DFT results

| Crystal | System | Functional | Remark | Result |
|---|---|---|---|---|
| clean Mo(110) | reaction MoO2Cl2 → MoO2Cl* + Cl* at a full inhibitor layer of butanal (bound by butanal → C4H7O* + ½ H2; 5.9 per nm²), less one molecule per cell,, 1.54 nm² cell, gas at 10 Pa | transition-state theory on rev-vdW-DF2//r2SCAN+rVV10 | not checked against measurements; from a constrained structure, not a true saddle; the adsorbed precursor is ionized, so this holds only at about one per cell; the product can fall back, so it assumes a further step that takes 1 s; the top may be a constrained point on the way into the layer; with estimated vibrations | lg(r_net / s⁻¹) per site, competing pathways excluded, T = 250 °C -6.2; lg(r_net / s⁻¹) per site, competing pathways excluded, T = 400 °C -8.0; lg(r_net / s⁻¹) per site, competing pathways excluded, T = 550 °C -9.1 |
| clean Ru(0001) | reaction Ru(EtCp)2 → C14H17Ru* + H* (by C-H scission; Ru(EtCp)2 = bis(ethylcyclopentadienyl)ruthenium) at a full inhibitor layer of isopropanol (bound by iPrOH → C3H7O* + ½ H2; 3.8 per nm²), less one molecule per cell,, 1.57 nm² cell, gas at 10 Pa | transition-state theory on optB88-vdW//r2SCAN+rVV10 | not checked against measurements; a lower path may exist; assumes that the H is carried off; the inhibitors move aside, over an unknown barrier; the top may be a constrained point on the way into the layer; with estimated vibrations | lg(r_net / s⁻¹) per site, competing pathways excluded, T = 150 °C -8.0; lg(r_net / s⁻¹) per site, competing pathways excluded, T = 250 °C -6.8; lg(r_net / s⁻¹) per site, competing pathways excluded, T = 350 °C -5.9 |
| a-SiO2 (4.1 OH/nm²) | reaction O-H* + HfCl4 → O-HfCl3* + HCl at a full inhibitor layer of (dimethylamino)trimethylsilane (bound by SiMe3(NMe2) + H* → SiC3H9* + C2H7N; 2.8 per nm²), less one molecule per cell,, 1.45 nm² cell, gas at 10 Pa | transition-state theory on optB88-vdW//r2SCAN+rVV10 | not checked against measurements; one patch of a glass that a learned potential made; the slab has a lower form; with estimated vibrations | lg(r_net / s⁻¹) per site, competing pathways excluded, T = 150 °C 3.8; lg(r_net / s⁻¹) per site, competing pathways excluded, T = 250 °C 3.1; lg(r_net / s⁻¹) per site, competing pathways excluded, T = 350 °C 2.6 |
| clean Cu(111) | reaction EtI → C2H4I* + H* (by C-H scission; EtI = iodoethane), 0.88 nm² cell, gas at 10 Pa | transition-state theory on optB88-vdW//r2SCAN+rVV10 | r2SCAN+rVV10 missed its lab check on sticking probabilities; a lower path may exist; assumes that the H is carried off; with estimated vibrations | lg(r_net / s⁻¹) per site, competing pathways excluded, T = 150 °C -8.9; lg(r_net / s⁻¹) per site, competing pathways excluded, T = 250 °C -6.9; lg(r_net / s⁻¹) per site, competing pathways excluded, T = 350 °C -5.5; lg(r_net / s⁻¹) per site, competing pathways excluded, T = 450 °C -4.4 |
| clean TiN (100) facet | reaction WCl5 → WCl4* + Cl* at a full inhibitor layer of aniline (bound by aniline → C6H6N* + ½ H2; 4.5 per nm²), less one molecule per cell,, 1.78 nm² cell, gas at 10 Pa | transition-state theory on rev-vdW-DF2//r2SCAN+rVV10 | not checked against measurements; from a constrained structure, not a true saddle; the adsorbed precursor is ionized, so this holds only at about one per cell; with estimated vibrations | lg(r_net / s⁻¹) per site, competing pathways excluded, T = 250 °C 4.1; lg(r_net / s⁻¹) per site, competing pathways excluded, T = 400 °C 4.0; lg(r_net / s⁻¹) per site, competing pathways excluded, T = 550 °C 4.0 |
| a-Al2O3 (7.2 OH/nm²) | reaction Mo(CO)6 → Mo(CO)5* + CO at a full inhibitor layer of 1,3-dimethylimidazol-2-ylidene (bound by IMe → IMe*; 0.9 per nm²), 1.11 nm² cell, gas at 10 Pa | transition-state theory on optB88-vdW//r2SCAN+rVV10 | not checked against measurements; one patch of a glass that a learned potential made; the slab has a lower form; with estimated vibrations | lg(r_net / s⁻¹) per site, competing pathways excluded, T = 150 °C -1.1; lg(r_net / s⁻¹) per site, competing pathways excluded, T = 250 °C -0.9; lg(r_net / s⁻¹) per site, competing pathways excluded, T = 350 °C -0.7 |
| bare W(110) | reaction Ta(NMe2)5 → Ta(NMe2)4* + NMe2* (Ta(NMe2)5 = pentakis(dimethylamido)tantalum) at a full inhibitor layer of bis(dimethylamino)dimethylsilane (bound by SiMe2(NMe2)2 → SiC4H12N* + C2H6N*; 1.3 per nm²), less one molecule per cell,, 1.48 nm² cell, gas at 10 Pa | transition-state theory on r2SCAN+rVV10 | not checked against measurements; with estimated vibrations | lg(r_net / s⁻¹) per site, competing pathways excluded, T = 150 °C -0.8; lg(r_net / s⁻¹) per site, competing pathways excluded, T = 250 °C -1.9; lg(r_net / s⁻¹) per site, competing pathways excluded, T = 350 °C -2.6 |
| a-HfO2 (6.7 OH/nm²) | reaction Hf(NMe2)4 → HfC8H24N4(H)* (in which the surface's O-H bond parts, with what it took from the surface in brackets; Hf(NMe2)4 = tetrakis(dimethylamido)hafnium) at a full inhibitor layer of trimethoxy(propyl)silane (bound by Si(nPr)(OMe)3 + H* → SiC5H13O2* + CH4O; 2.5 per nm²), 1.19 nm² cell, gas at 10 Pa | transition-state theory on optB88-vdW//r2SCAN+rVV10 | not checked against measurements; an unconfirmed saddle; one patch of a glass that a learned potential made; the product can fall back, so it assumes a further step that takes 1 s; with estimated vibrations | lg(r_net / s⁻¹) per site, competing pathways excluded, T = 150 °C -19.6; lg(r_net / s⁻¹) per site, competing pathways excluded, T = 250 °C -19.8; lg(r_net / s⁻¹) per site, competing pathways excluded, T = 350 °C -20.0 |
| non-crystalline Si3N4 with 4.3 surface NH2 and 4.3 surface NH per square nanometer | reaction Mo(CO)6 → MoC6O6(NH2)* (in which the surface's Si-N bond parts, with what it took from the surface in brackets) at a full inhibitor layer of 2,2,6,6-tetramethyl-3,5-heptanedione (enol) (bound by Hthd + NH2* → C11H19O2* + NH3; 1.7 per nm²), 1.16 nm² cell, gas at 10 Pa | transition-state theory on optB88-vdW//r2SCAN+rVV10 | not checked against measurements; from a constrained structure, not a true saddle; its edge-sharing tetrahedra may be unusually reactive; one patch of a glass that a learned potential made; the final products' energy is unknown; the slab has a lower form; with estimated vibrations | lg(r_net / s⁻¹) per site, competing pathways excluded, T = 150 °C -50.3; lg(r_net / s⁻¹) per site, competing pathways excluded, T = 250 °C -40.8; lg(r_net / s⁻¹) per site, competing pathways excluded, T = 350 °C -34.3 |
| Cu2O(100) with 5.6 bridging OH/nm² (model of native copper oxide) | reaction Hf(NMe2)4 → Hf(NMe2)3* + NMe2* (Hf(NMe2)4 = tetrakis(dimethylamido)hafnium) at a full inhibitor layer of bis(dimethylamino)dimethylsilane (bound by SiMe2(NMe2)2 + H* → SiC4H12N* + C2H7N; 1.4 per nm²), 1.43 nm² cell, gas at 10 Pa | transition-state theory on rev-vdW-DF2//r2SCAN+rVV10 | not checked against measurements; from a constrained structure, not a true saddle; in the adsorbed product the ligand only bridges to the surface; the product can fall back, so it assumes a further step that takes 1 s; with estimated vibrations | lg(r_net / s⁻¹) per site, competing pathways excluded, T = 150 °C -31.6; lg(r_net / s⁻¹) per site, competing pathways excluded, T = 250 °C -29.1; lg(r_net / s⁻¹) per site, competing pathways excluded, T = 350 °C -27.4 |
| OH-terminated hexagonal La2O3(0001) at a coverage of 10.0 OH nm⁻² | reaction aniline → NHPh* + H* (by N-H scission), 1.20 nm² cell, gas at 10 Pa | transition-state theory on optB88-vdW//r2SCAN+rVV10 | r2SCAN+rVV10 missed its lab check on sticking probabilities; includes a rearrangement of the surface; the product can fall back, so it assumes a further step that takes 1 s; the product is barely a minimum; the slab has a lower form; the surface has many forms, and lower ones may exist; with estimated vibrations | lg(r_net / s⁻¹) per site, competing pathways excluded, T = 150 °C -5.4; lg(r_net / s⁻¹) per site, competing pathways excluded, T = 250 °C -7.0; lg(r_net / s⁻¹) per site, competing pathways excluded, T = 350 °C -8.2; lg(r_net / s⁻¹) per site, competing pathways excluded, T = 450 °C -9.0 |
| bare Si(100), with buckled dimers (p(2×2)) | reaction SiH3Cl → SiH3* + Cl*, 1.18 nm² cell, gas at 10 Pa | transition-state theory on rev-vdW-DF2//r2SCAN+rVV10 | this method missed its lab check on sticking probabilities; a lower path may exist; with estimated vibrations | lg(r_net / s⁻¹) per site, competing pathways excluded, T = 150 °C 3.0; lg(r_net / s⁻¹) per site, competing pathways excluded, T = 250 °C 2.6; lg(r_net / s⁻¹) per site, competing pathways excluded, T = 350 °C 2.3; lg(r_net / s⁻¹) per site, competing pathways excluded, T = 450 °C 2.1 |